Computed values

When HfCl4 adsorbed on a full inhibitor layer of acetylacetone (enol) (bound by Hacac + OH* → C5H7O2* + H2O; 3.3 per nm²) on a-HfO2 slab with 6.7 surface OH per nm² (1.19 nm² surface unit cell, gas-phase pressure of 10 Pa) is calculated with transition-state theory on ωB97M-V//r²SCAN+rVV10 (remark: not checked against measurements; one patch of a glass that a learned potential made; the adsorbed precursor has a lower state, perhaps behind a barrier; with estimated vibrations), the base-10 logarithm of the equilibrium fractional coverage of the intact adsorbate at 250 °C, without reactions is -7.0. When tricarbonyl(1,3-cyclohexadiene)ruthenium adsorbed on a full inhibitor layer of aniline (bound by aniline → C6H6N* + ½ H2; 4.5 per nm²), less one molecule per cell, on clean TiN(100) (1.78 nm² surface unit cell, gas-phase pressure of 10 Pa) is calculated with transition-state theory on r²SCAN+rVV10 (remark: not checked against measurements; with estimated vibrations), the base-10 logarithm of the equilibrium fractional coverage of the intact adsorbate at 250 °C, without reactions is -9.3.